DFT results

Calculations on Na2TlPS4 [I-42m] with hybrid DFT (HSE06) yield a lattice constant a of 7.055 Å, a lattice constant c of 8.158 Å, a density of 3.350 g/cm³, a mean distance to the nearest neighbour of 2.394 Å and a shortest distance between two atoms of 2.048 Å.
Calculations on Sc5SnTe5 [C2/m] with DFT (r2SCAN) yield a lattice constant a of 13.12 Å, a lattice constant b of 5.883 Å, a lattice constant c of 8.276 Å, a density of 5.377 g/cm³, a mean distance to the nearest neighbour of 2.909 Å and a β of the conventional cell of 108.4 °.
With DFT (r2SCAN), we obtain for NbTi3O8 [Pmm2] a lattice constant a of 3.855 Å, a lattice constant b of 6.068 Å and a lattice constant c of 8.933 Å.
Calculations on Ag2GeSiTe4 [Fmm2] with DFT (PBEsol) yield a lattice constant a of 8.255 Å, a lattice constant b of 9.771 Å and a lattice constant c of 11.72 Å.
With hybrid DFT (HSE06), we obtain for Ga2Te5 [I4/m] a lattice constant a of 8.117 Å and a lattice constant c of 6.922 Å. Measurements on it find a = 7.913, c = 6.848 Å (tetragonal).
With hybrid DFT (HSE06), we obtain for RbAgS3 [C2/c] a lattice constant a of 6.333 Å, a lattice constant b of 12.82 Å, a lattice constant c of 7.591 Å, a density of 3.251 g/cm³, a mean distance to the nearest neighbour of 2.399 Å and a β of the conventional cell of 106.3 °.
With DFT (r2SCAN), we obtain for CuZn3InS5 [P1] a lattice constant a of 6.320 Å, a lattice constant b of 6.657 Å and a lattice constant c of 10.17 Å.
With DFT (PBEsol), we obtain for a (100) film of CaPdBi (about 11 Å thick (on the ordered crystal's own axes)) a lattice constant a of 4.715 Å, a lattice constant b of 8.088 Å, a mean distance to the nearest neighbour of 2.819 Å and a height between the outermost atoms of 10.96 Å.